Computed values

Q: What does PBEsol ΔSCF on r2SCAN+rVV10 geometries give for a surface Hf atom (bonded to 6 O, and to N of the adsorbate; 1.0 Å below the adsorbate-free surface's top heavy atom) beside intact adsorbed N2H4 on clean m-HfO₂(001) (surface concentration Γ = 0.95 nm⁻²) (remark: its lab check passed, but had no case like this; the surface is metastable, as it has a lower form; less sure for a transition metal in a compound)?
A: The Hf 4f7/2 binding energy shift relative to the substrate peak is 0.10 eV.